Simulation summary

Formula & Symmetry & Case & Theory & Remark & Result \\
\hline
ZnGaInO$_{4}$ & P2/m & Co atom occupying a Ga lattice site (Co$_{\mathrm{Ga}}$), Ga and Zn ordered in rows, charge +1, spin 3/2, about Cs symmetry & DD-PBE0 on HSE06 geometries & the ground state is unsure & net spin on all the Co atoms 2.52 electrons; net spin on all the Ga atoms 0.01 electrons; net spin on all the In atoms 0.00 electrons; net spin on all the O atoms 0.44 electrons; net spin on all the Zn atoms 0.03 electrons \\
alpha-GaN & - & Co atom occupying a Ga lattice site (Co$_{\mathrm{Ga}}$), charge 0, spin 2, about Cs symmetry & r2SCAN on HSE06 geometries & - & net spin on all the Co atoms 2.89 electrons; net spin on all the Ga atoms 0.10 electrons; net spin on all the N atoms 1.01 electrons \\
baddeleyite-type HfO$_{2}$ & - & Co atom occupying a Hf lattice site (Co$_{\mathrm{Hf}}$), charge -1, spin 2, about C1 symmetry & DD-PBE0 on HSE06 geometries & - & net spin on all the Co atoms 3.17 electrons; net spin on all the Hf atoms 0.02 electrons; net spin on all the O atoms 0.81 electrons \\